Simulation summary

## F-terminated amorphous SiO2 (4.1 F nm⁻²), C atom (bonded to N and 3 C; one of 2 alike) of intact adsorbed Mo(NtBu)2(NMe2)2, coverage 0.69 per nm²
r2SCAN ΔSCF on r2SCAN+rVV10 geometries results
remark: its lab check passed, but had no case like this; one small patch, and a learned potential made the glass; the surface is metastable, as it has a lower form
core-level C 1s binding energy (from the vacuum level of the adsorbate-free surface, calibrated to one measured line): 291.77 eV

## bare W(110) slab, C atom (bonded to H and 2 C, and to W of the surface; C-C 1.49 to 1.50 Å, C-surface W 2.36 Å) of intact adsorbed RuCp2, coverage 0.88 per nm²
r2SCAN ΔSCF on r2SCAN+rVV10 geometries results
remark: its lab check passed, but had no case like this; partly dissociated, with a bond stretched by over 18%
core-level C 1s binding energy (from the Fermi level, calibrated to one measured line): 284.27 eV

## β-Si3N4(0001) with 6.0 NH2 and 6.0 NH per nm², C atom (in C8H20N3W; bonded to N and 3 C; one of 2 alike) of the adsorbed product of the step N-W(NtBu)2(NMe2)* + NH3 → N-W(NtBu)2(NH2)* + HNMe2 (earlier: W(NtBu)2(NMe2)2 binds at N-H and loses NMe2 as HNMe2), coverage 0.67 per nm²
r2SCAN ΔSCF on r2SCAN+rVV10 geometries results
remark: its lab check passed, but had no case like this; the product may have lower forms
core-level C 1s binding energy (from the vacuum level of the adsorbate-free surface, calibrated to one measured line): 290.15 eV

## hydroxylated monoclinic ZrO2 (-111) facet with 4.5 μ-OH groups per nm², C atom (in C4H12N2Zr; bonded to 3 H and N; one of 4 alike) of the adsorbed product of the step O-H* + O-Zr(NMe2)3* → (O)2Zr(NMe2)2* + HNMe2 (earlier: Zr(NMe2)4 binds at O-H and loses NMe2 as HNMe2), coverage 0.75 per nm²
PBEsol ΔSCF on r2SCAN+rVV10 geometries results
remark: its lab check passed, but had no case like this; the product may have lower forms
core-level C 1s binding energy (from the vacuum level of the adsorbate-free surface, calibrated to one measured line): 290.08 eV

## bare diamond(100), with symmetric dimers (2×1), surface C atom (bonded to 3 C, and to C of the adsorbate; 0.1 Å above the adsorbate-free surface's top heavy atom; one of 4 alike) beside intact adsorbed pyridine, coverage 0.99 per nm²
PBEsol ΔSCF on r2SCAN+rVV10 geometries results
core-level C 1s binding energy (from the vacuum level of the adsorbate-free surface, calibrated to one measured line): 290.45 eV
core-level C 1s binding-energy shift (relative to the substrate's own line): -0.61 eV

## hydroxylated α-Al2O3(0001) surface with 5.1 terminal and 5.1 bridging OH groups per nm², C atom (bonded to H and 2 C; one of 5 alike) of intact adsorbed aniline, coverage 0.73 per nm²
PBEsol ΔSCF on r2SCAN+rVV10 geometries results
remark: at best metastable, as a reacted form is lower; a bond of the surface opens
core-level C 1s binding energy (from the vacuum level of the adsorbate-free surface, calibrated to one measured line): 291.20 eV

## clean m-HfO2(-111), C atom (bonded to H and 2 C, and to Hf of the surface; one of 3 alike) of intact adsorbed MgCp2, coverage 0.76 per nm²
r2SCAN ΔSCF on r2SCAN+rVV10 geometries results
remark: its lab check passed, but had no case like this; partly dissociated, with a bond stretched by over 18%
core-level C 1s binding energy (from the vacuum level of the adsorbate-free surface, calibrated to one measured line): 289.13 eV

## Si(100)-(2×1) with one OH and one H coadsorbed on each dimer in a non-alternating arrangement along the row, C atom (in a molecule with no bond to the surface; bonded to 3 H and C) of intact adsorbed SiMe3(OEt), coverage 0.85 per nm²
HSE06 ΔSCF on r2SCAN+rVV10 geometries results
remark: its lab check passed, but had no case like this; the surface is metastable, as it has a lower form
core-level C 1s binding energy (from the vacuum level of the adsorbate-free surface, calibrated to one measured line): 290.27 eV